{"compound": "Al₃PNSb", "space_group": "Imm2, No. 44", "method": "MACE-MPA-0 (machine-learned potential)", "remark": "doubtful: it relaxed to a cell whose proportions differ from the given one's by over 8%", "softest optical mode frequency at q = 0 (negative if unstable) [cm⁻¹]": 76.07}
{"compound": "LiInSe2", "space_group": "P3m1", "method": "MACE-MPA-0 (machine-learned potential)", "softest optical mode frequency at q = 0 (negative if unstable) [cm⁻¹]": 42.84}
{"compound": "double perovskite barium yttrium niobate", "system": "+1% biaxial strain in the (111) plane", "method": "PBE", "softest optical mode frequency at q = 0 (negative if unstable) [cm⁻¹]": -86.97}
{"compound": "Ga₅ScN₆", "space_group": "R3, No. 146", "system": "on the lattice of Ga5AlN6", "method": "MACE-MPA-0 (machine-learned potential)", "softest optical mode frequency at q = 0 (negative if unstable) [cm⁻¹]": 131.2}
{"compound": "Fe₂GaAs", "space_group": "P2₁, No. 4", "method": "MACE-MPA-0 (machine-learned potential)", "softest optical mode frequency at q = 0 (negative if unstable) [cm⁻¹]": 95.71}
{"compound": "SbAsP₂", "space_group": "P1, No. 1", "method": "PBE+D3(BJ)", "softest optical mode frequency at q = 0 (negative if unstable) [cm⁻¹]": 88.14}
{"compound": "SrAl2HfO6", "space_group": "R32", "method": "SevenNet-0 (machine-learned potential)", "softest optical mode frequency at q = 0 (negative if unstable) [cm⁻¹]": -234.0}
{"compound": "GaAlNAs", "space_group": "P3m1, No. 156", "system": "on the lattice of GaAlNP", "method": "PBEsol", "remark": "doubtful: differences from other cells or methods may come from unequal k-meshes, smearings or other settings", "softest optical mode frequency at q = 0 (negative if unstable) [cm⁻¹]": 74.54}
{"compound": "ScInGa2O6", "space_group": "R3", "method": "PBEsol", "softest optical mode frequency at q = 0 (negative if unstable) [cm⁻¹]": 149.5, "direction-averaged optical dielectric constant": 4.676, "directionally averaged long-wavelength refractive index": 2.163, "double refraction (ne − no)": -0.060}
{"compound": "vacancy-ordered double perovskite cesium chlorostannate", "method": "PBE", "softest optical mode frequency at q = 0 (negative if unstable) [cm⁻¹]": 40.96}
{"compound": "Hf2WSiO8", "space_group": "I-4m2", "method": "PBEsol", "softest optical mode frequency at q = 0 (negative if unstable) [cm⁻¹]": -85.31}
{"compound": "Se2S", "space_group": "C2", "method": "PBE+D3(BJ)", "softest optical mode frequency at q = 0 (negative if unstable) [cm⁻¹]": 125.8}